First-principles data

Task: estimate the DFT (LDA) result for KGeF3 [P21/m] (remark: doubtful).
Answer: direction-averaged hole mass mh (harmonic mean) 3.688 m_0

Q: What does r²SCAN+D3(BJ) give for the (110) surface of NbMo8 [I4/mmm] (6.7 Å film)?
A: The DOS within ~0.2 eV of EF is 0.956 states/eV per atom.

Q: What does r²SCAN+D3(BJ)-ATM give for the (0 0 1) facet of gallium niobium oxide (GaNbO4) [P2/c] (9.9 Å film)?
A: The calculated bandgap is 3.06 eV.

Q: What does r²SCAN+SOC give for the Ca-Ag-Al compound Ca3Ag2Al7 [R-3m]?
A: The DOS within ~0.4 eV of EF is 0.362 states/eV per atom.

Task: estimate the DFT-HSE06 result for the (1 1 0) Hg2STe surface [I-42d] (6.6 Å film).
Answer: calculated bandgap 1.52 eV

Task: estimate the DFT-HSE06 result for the (100) surface of Fe5Ga [Cmmm] (5.9 Å film).
Answer: calculated bandgap 0.00 eV

Q: What does DFT-HSE06 give for the (1 0 0) facet of calcium rhodium antimonide (Ca2Rh2Sb) [C2/c] (14.4 Å film) (remark: doubtful: it includes the strain energy of another functional's geometry)?
A: The surface energy per unit area is 1.11 J/m^2.

Task: estimate the DFT-r2SCAN result for the (11-20) surface of Cs2AgAuTe2 [P-6m2] (7.1 Å film).
Answer: ionization potential (IP) 4.26 eV

Q: What does DFT-r2SCAN give for Al3AuNiPdHf3 [P3]?
A: The DOS within ~0.4 eV of EF is 0.517 states/eV per atom.

Task: estimate the WC result for Sb substituting for Ta in TaO [Pm-3m] (1 in 12) (remark: doubtful: the average over energy may be far from the value at the Fermi level itself, and can even change the other way).
Answer: DOS within ~0.4 eV of EF 0.301 states/eV per atom

Q: What does DFT-PBEsol give for the (100) surface of PtNiGa [C2/m] (12.0 Å film)?
A: The DOS within ~0.2 eV of EF is 0.636 states/eV per atom.

Task: estimate the mBEEF result for Ga on the Ge site in TiGeO4 [P21212] (1 in 8) (remark: doubtful: it includes the strain energy of another functional's geometry).
Answer: substitution energy E_sub 1.37 eV

Q: What does DFT-HSE06 give for Mg2HfO4 [I41/amd]?
A: The calculated widest band gap in the vicinity of the Fermi level is 6.138 eV and the calculated highest occupied to lowest unoccupied eigenvalue gap is 6.138 eV.

Task: estimate the DFT-HSE06 result for the (0 1 0) BiSrO2Br surface [P21/m] (6.4 Å film) (remark: doubtful: the cell's symmetry or starting geometry may have kept it from a lower structure).
Answer: calculated lowest direct band-gap energy E_dir 4.260 eV

Q: What does DFT (LDA) give for a neutral N-on-As antisite (next to 3 Al and 1 In) in Al2InN2As [Cm] (36-atom cell, from the pure elements) (remark: doubtful: it includes the strain energy of another functional's geometry)?
A: The defect formation energy is -2.22 eV.

Q: What does DFT-PBEsol give for a neutral missing Al atom (next to 8 Cu) in Ru-Ni-Cu-Al compound RuNiCu8Al2 [P3m1] (36-atom cell)?
A: The DOS within ~0.4 eV of EF is 0.573 states/eV per atom.